orthorhombic LiAuCm4O8 (Cmmm); DFT (r2SCAN); electrons per atom (filled shells, O 2p) 4.9; band centre from the valence band top (filled shells, O 2p) -3.12 eV
rhombohedral AcAg2Cl6Na (R3); r2SCAN+rVV10; field gradient Vzz (Na) 0.078 ×10²¹ V/m²; field gradient's asymmetry (Na) 0.00; quadrupole coupling size (Na) 0.196 MHz; highest NQR line (Na) 0.098 MHz; field gradient Vzz (Ac) 6.80 ×10²¹ V/m²; field gradient's asymmetry (Ac) 0.00
monoclinic GaP2Se3Y6 (C2/m); DFT (r2SCAN); reflectance (450 nm) 27 %; reflectance (550 nm) 24 %; reflectance (633 nm) 30 %; reflectance (650 nm) 32 %
rhombohedral Fe8GaZr3 (R3m); DFT (r2SCAN) (remark: metallic, and in good metals electrons carry most of the heat); bulk over shear modulus 1.92; longitudinal sound speed 5.59 km/s; transverse sound speed 3.10 km/s; mean sound speed 3.45 km/s; Debye temperature 423 K; minimum lattice thermal conductivity 1.1 W/(m K)
delafossite AgFeO2 (R-3m); r2SCAN+U; distance to the next valence band of its spin 0.05 eV
orthorhombic Ga9Mg3Ni2 (Immm); DFT (r2SCAN); formation energy -0.19 eV/atom
Zr3NiRu2Ga3 (P-62m); DFT (r2SCAN); colour CIELAB (L*) 77; colour CIELAB (a*) 0.00; colour CIELAB (b*) -2; colour CIELAB (C*) 2
hexagonal C2GaMgMn4 (P-6m2); DFT (r2SCAN); wavelength (dip in reflectance) 410 nm; reflectance (dip in reflectance) 41 %
orthorhombic AsBa3O6 (Cmc21); DFT (r2SCAN); net magnetic moment 0.10 μB/atom
La11Cu4Al9 (Cmmm); DFT (r2SCAN); formation energy -0.35 eV/atom
triclinic GaC5NH5I3 (P-1); r2SCAN+rVV10 shifted to the HSE06 gap; onset of direct absorption at 1 per μm 3.93 eV; calculated onset above band gap 0.06 eV; onset of direct absorption at 10 per μm 4.44 eV; direct absorption at 589 nm 0.00 per μm; efficiency of an ideal solar cell 0.5 μm thick by direct absorption 0.1 %
tetragonal Cu2HgO (I41/amd); DFT (r2SCAN); nearest neighbours (Cu–O) 1.83 Å; nearest neighbours (Cu–Hg) 3.18 Å